Computed values

We ran AM05 on the (110) orthorhombic Ag-Cd-In compound AgCdIn surface [Fmmm, #69] (thickness t = 4.7 Å) (remark: doubtful) and found that its mean density of states in a window of roughly ±0.2 eV centred on EF is 0.311 states/eV per atom.
When the (010) orthorhombic titanium tantalum niobium carbide TiTa3NbC5 surface [Imm2, #44] (thickness t = 4.4 Å) is calculated with PBE (remark: doubtful), the mean density of states in a window of roughly ±0.2 eV centred on EF is 0.399 states/eV per atom.
We ran LDA on a sheet of Pt3Se4Te2 [P3m1] (1 layer) and found that its mean density of states in a window of roughly ±0.2 eV centred on EF is 0.284 states/eV per atom.
We ran PBE+D3(BJ) on a sheet of rhombohedral gold indium selenide AuInSe2 [R3m, #160] (3-layer-thick film) and found that its mean density of states in a window of roughly ±0.2 eV centred on EF is 0.180 states/eV per atom.
We ran r2SCAN on the (0001) surface of MoRu3 [P63/mmc] (4.3 Å film) and found that its mean density of states in a window of roughly ±0.2 eV centred on EF is 1.080 states/eV per atom.
We ran LDA on the (010) orthorhombic Ta-V-W compound TaV2W3 surface [Cmmm, #65] (thickness t = 6.7 Å) and found that its mean density of states in a window of roughly ±0.2 eV centred on EF is 1.023 states/eV per atom.
When the (001) orthorhombic Ti-Al compound TiAl2 surface [Cmcm, #63] (thickness t = 9.4 Å) is calculated with PBEsol, the mean density of states in a window of roughly ±0.2 eV centred on EF is 0.807 states/eV per atom.
When the (110) orthorhombic manganese cobalt boride MnCoB4 surface [Pmm2, #25] (thickness t = 7.1 Å) is calculated with LDA, the mean density of states in a window of roughly ±0.2 eV centred on EF is 0.431 states/eV per atom.